At the RPBE level, trigonal Mo2W [No. 164] shows a density of states within about 0.2 eV of the Fermi level of 0.553 states/eV per atom and a mean Fermi velocity of 7.562 10⁵ m/s.
According to PET-MAD-S 1.6 (machine-learned potential), monoclinic TiO2 [No. 15] has a bulk modulus of 33 GPa. When TiO2 (tetragonal) is measured, the bulk modulus is 206 GPa (polycrystal, 293 K, isotropic average from single-crystal data).
At the PET-MAD-S 1.6+D3(BJ) (machine-learned potential) level, hexagonal WSSe [No. 187] shows a lowest optical phonon at the zone centre (negative if imaginary) of 10.65 cm⁻¹.
According to SevenNet-l3i5 (machine-learned potential), cubic SnRbF3 [No. 221] (remark: without LO-TO splitting) has a highest zone-center phonon of 140 cm-1.
At the GGA-PBEsol level, Zn2ScAl3O8 [R-3m] (-0.8% biaxial strain in the (0001) plane) shows a theoretical band gap of 3.54 eV.
According to GGA-PBE, rhombohedral MgGeN2 [No. 166] (ε_[0001] = -0.8%, uniaxial) has an energy relative to the unstrained cell of 0.857 meV/atom and a uniaxial stress, positive in tension of -3.304 GPa.
At the PBEsol+D3(BJ) level, trigonal PbCdTe2 [No. 156] (remark: without LO-TO splitting) shows a highest zone-center phonon of 156 cm-1.
According to GGA-PBE, orthorhombic ordered Ti0.5Hf0.5Ge [No. 65] (under 5 GPa) has a density of states within about 0.2 eV of the Fermi level of 0.478 states/eV per atom.